DFT results

MnB4 [Pnnm], at 300 K / DFT (r2SCAN) / median mean free path of heat carriers: 130 nm / v_median of heat-carrying phonons: 6.7 km/s / thermal-conductivity-weighted median phonon lifetime: 19 ps